Calculated properties

an m-HfO2 (100) slab in vacuum (P21/c, 6 cation layers) (p(2×1) cell, clean slab) was studied in one-shot HSE06 on r²SCAN+rVV10 orbitals and geometries (remark: this method missed its lab check; the k-mesh can miss a band edge), where its ionisation energy (from the bulk band edge, mean of both faces) equals 8.67 eV. a slab model of the orthorhombic Pca21 ZrO2 (001) surface (free-standing, 4 cation layers) (c as polar axis, positive polar surface functionalized with OH⁻ and negative one with H⁺, areal density 1 per 27 Å² each) was studied in HSE06 on r²SCAN+rVV10 geometries (remark: this method missed its lab check; sensitive to the arrangement of H; the k-mesh can miss a band edge), where its ionisation energy (from the bulk band edge, polarization's positive face) equals 7.61 eV and its ionisation energy (from the bulk band edge, polarization's negative face) equals 7.67 eV. Within one-shot HSE06 on r²SCAN+rVV10 orbitals and geometries, an m-Hf0.5Zr0.5O2 (-101) slab in vacuum (P21/c, 8 cation layers) (alternating Hf and Zr planes, bare surfaces) (remark: not checked against measurements; the k-mesh can miss a band edge) is found to have an ionisation energy (mean of both faces) of 7.50 eV, an electron affinity (mean of both faces) of 1.68 eV and a calculated band gap (counting any surface states) of 5.81 eV. the 4-cation-layer rutile (P42/mnm) TiO2(110) slab in vacuum (2×1 in-plane cell, uptake of 2 H2O per face per 38 Å²) was studied in one-shot HSE06 on r²SCAN+rVV10 orbitals and geometries (remark: this method missed its lab check; sensitive to the arrangement of H; the k-mesh can miss a band edge), where its ionisation energy (from the bulk band edge, mean of both faces) equals 6.86 eV.